First-principles data

* Sr5Bi3O (space group Pnma): r²SCAN+rVV10 density 5.84 g/cm³, energy above competing phases 55 meV/atom, cohesive energy 3.77 eV/atom, states at Fermi level 0.68 per eV per atom
* Zn₂GeSiN₄ (space group Pmn2₁), temperature: 300: PBEsol lattice thermal conductivity along c at 300 K by the Boltzmann equation in PBEsol 62.37 W/(m K)
* TaW₅ (space group Cmmm): Eliashberg theory (on r²SCAN's linear response, with PBEsol's spin-orbit correction) Sommerfeld coefficient γ in r2SCAN, with any correction for spin-orbit coupling 5.90 mJ/(mol K²), superconducting temperature by anisotropic Eliashberg theory in r2SCAN, with any correction for spin-orbit coupling 0.0 K, electron-phonon coupling λ 0.19, superconducting temperature by isotropic Eliashberg theory in r2SCAN, with any correction for spin-orbit coupling 0.0 K, product of λ and the phonons' mean square energy in r2SCAN, with any correction for spin-orbit coupling 77 meV², logarithmic mean energy of the phonons that couple in r2SCAN, with any correction for spin-orbit coupling 18.4 meV
* TlPr₃O₆ (221) surface (space group Cmc2₁): r²SCAN (remark: may be polar) surface energy 1.0 J/m2
* Na4CoO3 (space group Cc): r²SCAN+U, with HSE06's ε∞ static dielectric constant 9
* Lu₄S₃ (space group R3̄m): r²SCAN+rVV10 volume 21 Å³/atom
* Cs2IrOCl5 (space group Cmcm): r²SCAN density 4.17 g/cm³, energy above competing phases 33 meV/atom, cohesive energy 3.40 eV/atom
* CsRbSe₅ (space group P2₁2₁2₁): DD-RSH-CAM with spin-orbit coupling theoretical band gap 2.1 eV